DFT results

HSE06 gives SrCa₃Ir₂Ag₂N₂ (Fmmm, No. 69) a computed energy gap of 0.00 eV. PBEsol+DMFT gives Ti₂WAl₂ (C2/m, No. 12) a computed energy gap of 0.00 eV. r2SCAN gives 4H-germanium (+4.5% [0001]/[112̄0] shear strain) (remark: doubtful: the gap is so narrow that the bands may be crossed or inverted) a computed Eg (direct) of 0.110 eV. SCAN gives Zr₅TaSi₄ (P4/m, No. 83) ((001) plane strained biaxially by +2.4%) a computed energy gap of 0.00 eV. PBEsol gives UCuSn (P6₃/mmc, No. 194) ((0001) plane strained biaxially by +1%) an out-of-plane strain ε⊥ for the (0001) orientation of -0.955 %. r2SCAN predicts that InAl5P3Sb3 (P3m1) (-1.6% biaxial strain in the (0001) plane) has a density of states N(E) averaged over approximately EF ± 0.4 eV of 0.068 states/eV per atom, an E_strained − E_unstrained of 5.763 meV atom⁻¹ and an avg. in-plane stress (+ = tension) of -2.249 GPa. PBEsol predicts that Sr3Sc2O7 (I4/mmm) has a formation energy of -2.87 eV per atom. DD-RSH-CAM predicts that MnTiCl₆ (R3̄, No. 148) (+2.25% [112̄0]/[0001] shear strain) has a net magnetic moment μ of 0.62 Bohr magnetons per atom.